FeO₆Zn₅ (Cm)
functional: MACE-MPA-0 (machine-learned potential)
B_0: 125 GPa

Al₄N₃P (Amm2)
functional: PET-OMat-S (machine-learned potential)
B_0: 140 GPa

Ge₂O₈SiSn (Cmm2)
functional: LDA
B_0: 253 GPa

SnGeSi3 (Cm)
functional: PET-OMat-S (machine-learned potential)
B_0: 66 GPa

B2 AlRh (Pm-3m)
functional: PBEsol
B_0: 213 GPa

trigonal Te (P3121)
functional: AM05
B_0: 32 GPa
experiment: bulk modulus = 23 GPa (measurement temperature between 1 and 300 K)

Fe₃Sn (Pm-3m), lattice fixed to that of Fe₃Ga
functional: CHGNet 0.3.0 (machine-learned potential)
B_0: 176 GPa

NaScPd6O8 (Pm-3)
functional: PBE
B_0: 162 GPa